overall reaction Mo(PF₃)₆(g) + 2 SiH₄(g) = MoSi₂(s) + 6 PF₃(g) + 4 H₂(g)
functional: r²SCAN+rVV10//rev-vdW-DF2
remark: this method missed its lab check, putting depositions too far uphill
free energy of reaction, ΔG_r, at 200 °C and a partial pressure of 1 bar for each gas: -2.91 eV
free energy of reaction, ΔG_r, at 300 °C and a partial pressure of 1 bar for each gas: -3.93 eV
free energy of reaction, ΔG_r, at 400 °C and a partial pressure of 1 bar for each gas: -4.95 eV

the reaction Mo(PF3)6(g) + 18 HCHO(g) → Mo(s) + 18 CO(g) + 6 PH3(g) + 18 HF(g)
functional: r²SCAN+rVV10//rev-vdW-DF2
remark: this method missed its lab check, putting depositions too far uphill
free energy of reaction, ΔG_r, at 300 °C and a partial pressure of 1 bar for each gas: -0.58 eV

reaction 1/2 [RhCl(PF3)2]2(g) → Rh(s) + 2 PF3(g) + 1/2 Cl2(g)
functional: RPBE//rev-vdW-DF2
remark: this method missed its lab check, putting depositions too far uphill
free energy of reaction, ΔG_r, at 200 °C and a partial pressure of 1 bar for each gas: 0.14 eV
free energy of reaction, ΔG_r, at 300 °C and a partial pressure of 1 bar for each gas: -0.17 eV

reaction Sc(Me-amd)3(g) + 3 Al(CH3)3(g) → Al3Sc(s) + 3 CH3CHNCH3(g) + 9/2 C2H4(g) + 3 HCN(g) + 6 H2(g), Me-amd: N,N'-dimethylacetamidinate
functional: RPBE//rev-vdW-DF2
remark: this method missed its lab check, putting depositions too far uphill
free energy of reaction, ΔG_r, at 300 °C and a partial pressure of 1 bar for each gas: 0.55 eV
free energy of reaction, ΔG_r, at 400 °C and a partial pressure of 1 bar for each gas: -0.98 eV